First-principles data

tetragonal CaGe3 (I4/mmm, tetragonal) was studied in the RPA on formation and cohesion (on r²SCAN's orbitals), where its E_coh (RPA) equals 3.47 eV per atom and its E_f (RPA) equals -0.18 eV per atom. monoclinic Sr2SiS4 (P21/m, monoclinic) was studied in the RPA on formation and cohesion (on r²SCAN's orbitals), where its E_coh (RPA) equals 4.48 eV per atom and its E_f (RPA) equals -1.84 eV per atom.